DFT results

crystal & system & functional & density of states within about 0.2 eV of the Fermi level [states/eV per atom] \\
\hline
Lu2CNIBr & sheet & r²SCAN+D3(BJ) & 0.150 \\